DFT results

LAK ΔSCF on r²SCAN geometries run on amorphous indium gallium zinc oxide with an atomic ratio of In:Ga:Zn = 3:1:1, In atom (neighbours O at 2.08, 2.12, 2.14, 2.15 and 2.22 Å; nearest metal Zn at 3.27 Å; 2.44 Å from the defect) at an O vacancy (charge +2; the missing O was bonded to 3 In; nearest metals In at 2.4 Å, In at 2.5 Å, In at 3.0 Å, Zn at 3.1 Å and In at 3.2 Å) (remark: not checked against measurements; a learned potential made the glass; without the cell's charged background, about 0.2 eV higher per unit of positive charge) finished: In 3d binding energy relative to the average for indium in the defect-free film = 0.33 eV
LAK ΔSCF on r²SCAN geometries run on amorphous In-Ga oxide (In:Ga = 1:1), In atom (neighbours O at 2.00, 2.03, 2.06 and 2.09 Å; nearest metal Ga at 3.23 Å; 2.26 Å from the defect) at an O vacancy (charge +2; the missing O was bonded to 3 In and 1 Ga; nearest metals In at 2.3 Å, Ga at 2.4 Å, In at 2.6 Å, In at 2.8 Å and In at 3.8 Å) (remark: not checked against measurements; a learned potential made the glass; without the cell's charged background, about 0.2 eV higher per unit of positive charge) finished: In 3d binding energy relative to the average for indium in the defect-free film = 0.53 eV
HSE06 ΔSCF on r²SCAN geometries run on a-InGaO (In:Ga = 2:1), In atom (neighbours O at 2.09, 2.10, 2.12, 2.17 and 2.25 Å; nearest metal Ga at 3.03 Å; 2.55 Å from the defect) at an O vacancy (charge +2; the missing O was bonded to 3 In; nearest metals In at 2.3 Å, In at 2.6 Å, Ga at 2.9 Å, In at 3.3 Å and Ga at 3.4 Å) (remark: not checked against measurements; a learned potential made the glass; without the cell's charged background, about 0.2 eV higher per unit of positive charge) finished: In 3d binding energy relative to the average for indium in the defect-free film = 0.27 eV
r²SCAN ΔSCF run on a-InZnO (In:Zn = 2:1), In atom (neighbours O at 2.08, 2.12, 2.15 and 2.15 Å; H at 1.85 Å; nearest metal Zn at 3.13 Å; 1.85 Å from the defect) at an O vacancy holding two H (charge 0; as two H on metals; the missing O was bonded to 2 In and 2 Zn; nearest metals Zn at 2.1 Å, In at 2.3 Å, In at 2.5 Å, In at 3.0 Å and Zn at 3.3 Å) (remark: not checked against measurements; a learned potential made the glass; includes a lasting rearrangement of the glass) finished: In 3d binding energy relative to the average for indium in the defect-free film = 0.01 eV
HSE06 ΔSCF on r²SCAN geometries run on amorphous In-Zn oxide (In:Zn = 5:1), In atom (with a share of the trapped electrons; neighbours O at 2.11, 2.11, 2.14 and 2.18 Å; nearest metal Zn at 2.91 Å; 4.38 Å from the defect) at interstitial H (charge -1; as a hydroxyl; nearest metals Zn at 2.5 Å, Zn at 2.7 Å, In at 2.8 Å, In at 2.8 Å and In at 2.9 Å) (remark: not checked against measurements; a learned potential made the glass; it may ionize in a larger cell; metals trap two of the electrons, and in HSE06 such forms are almost never as stable as charge +1; without the cell's charged background, about 0.2 eV higher per unit of positive charge) finished: In 3d binding energy relative to the average for indium in the defect-free film = -0.87 eV